Relaxed structures from a DFT study of the gas-phase ligand exchange WH2(O)F2 + AlH3 → WH3(O)F + AlH2F

They can include metastable forms and fragments. Learned potentials proposed many of the starting structures.

A free molecule (2 F, 2 H, 1 O and 1 W atoms, singlet), relaxed in ωB97X-D3(BJ):
6
pbc="F F F"
W 0.079 -0.181 -0.074
F 1.894 0.249 -0.209
F -0.474 -0.11 -1.859
H -1.341 0.703 0.182
H 0.128 0.924 1.206
O -0.287 -1.585 0.755

A free molecule (1 F, 3 H, 1 O and 1 W atoms, singlet), relaxed in ωB97X-D3(BJ):
6
pbc="F F F"
W -0.084 0.256 0.083
F -1.3 0.662 1.443
H 0.416 -1.279 -0.412
H -0.984 -0.55 -1.093
H 1.233 -0.457 0.858
O 0.719 1.367 -0.88

The products' complex (1 Al, 2 F, 5 H, 1 O and 1 W atoms, singlet), relaxed in ωB97X-D3(BJ):
10
pbc="F F F"
W -0.515 -0.692 0.623
F 2.25 1.215 -1.34
F -0.046 -0.355 -1.446
H -0.037 -1.844 1.748
H -0.353 -2.293 0.05
O -2.128 -0.549 0.993
Al 0.601 1.29 -1.247
H 0.235 -0.224 2.069
H 0.268 1.046 0.448
H -0.275 2.407 -1.898

The products' complex (1 Al, 2 F, 5 H, 1 O and 1 W atoms, singlet), relaxed in ωB97X-V:
10
pbc="F F F"
W -0.511 -0.689 0.619
F 2.247 1.22 -1.344
F -0.044 -0.357 -1.441
H -0.043 -1.838 1.751
H -0.347 -2.288 0.048
O -2.126 -0.53 0.98
Al 0.601 1.289 -1.249
H 0.237 -0.22 2.063
H 0.27 1.001 0.45
H -0.285 2.411 -1.877

The reactants' complex (1 Al, 2 F, 5 H, 1 O and 1 W atoms, singlet), relaxed in ωB97X-D3(BJ):
10
pbc="F F F"
W -0.563 0.11 -0.822
F -0.105 1.688 -1.694
F -0.937 -0.64 -2.521
H -2.209 -0.076 -0.609
H -1.321 0.894 0.471
O 0.063 -1.308 0.034
Al 1.199 -0.503 1.245
H 2.701 -0.586 0.776
H 0.516 0.931 0.398
H 0.656 -0.509 2.721
